{"compound": "Ca2ZnN2(110) slab", "space_group": "I4/mmm, No. 139", "system": "outermost layer Ca2ZnN2, subsurface Ca2ZnN2, from the bulk band edges", "method": "DFT (r2SCAN)", "ionization potential [eV]": 3.62}
{"compound": "CuHg2GaS4", "space_group": "I-4", "system": "(102) surface, ending in S over CuHg2GaS2, from the bulk band edges", "method": "DFT (r2SCAN)", "ionization potential [eV]": 5.41}
{"compound": "NbP2S8(101) slab", "space_group": "P-4n2, No. 118", "system": "outermost layer S (out of PS), subsurface P, from the bulk band edges", "method": "hybrid DFT (HSE06)", "ionization potential [eV]": 6.19}
{"compound": "AgZnPS4(010) slab", "space_group": "Pna21, No. 33", "system": "outermost layer ZnS, subsurface S, from the bulk band edges", "method": "DFT (r2SCAN)", "ionization potential [eV]": 6.34}